compound, symmetry, case, method, remark, largest atomic shift in the host crystal [Å]
Mg2RhIn3, "Pmma, orthorhombic", "neutral oxygen interstitial, 24-site supercell", r²SCAN, -, 0.275
V3Mn2Al2, "R-3m, rhombohedral", "neutral manganese-on-aluminum antisite defect, 28-site supercell", r²SCAN, doubtful, 0.072
Fr2MgS2, "Ibam, orthorhombic", "neutral magnesium interstitial, 30-site supercell", r²SCAN, -, 0.649
Fr2ScInCl6, Fm-3m, "neutral Fr interstitial, 30-atom cell", r²SCAN, -, 0.969
Cs2AuBi, "Cmcm, orthorhombic", "neutral cesium vacancy defect, 32-site supercell", r²SCAN, -, 0.673
RuPt4NiGe4, Amm2, "neutral C interstitial, 30-atom cell", r²SCAN, -, 0.354
Al2BAs3, "Imm2, orthorhombic", "neutral arsenic vacancy defect (next to 1 B), 30-site supercell", r²SCAN, -, 0.532
Sc5Al3N8, "P-4, tetragonal", "neutral oxygen interstitial, 32-site supercell", r²SCAN, -, 0.778
BaIrSbO6, "P312, trigonal", "neutral antimony interstitial, 27-site supercell", r²SCAN, -, 2.914
Li2CrO2F, P-3m1, "neutral O interstitial, 24-atom cell", HSE, not the ground state, 0.822
CrRh6Sn, P4/mmm, "neutral C interstitial, 32-atom cell", r²SCAN, -, 0.080
CsB3H8, Cmcm, "neutral H interstitial, 72-atom cell", GGA-PBEsol, -, 0.972
SrRh6Ge3Si, "P-6m2, hexagonal", "neutral carbon interstitial, 33-site supercell", r²SCAN, -, 0.331
Cu2HgO4, "I4_1/amd, tetragonal", "neutral hydrogen interstitial, 28-site supercell", r²SCAN, -, 0.532
CsCdTlCl6, "P312, trigonal", "neutral krypton interstitial, 27-site supercell", HSE, -, 0.218
LaIr2Al3, "P6/mmm, hexagonal", "neutral aluminum interstitial, 36-site supercell", r²SCAN, -, 1.150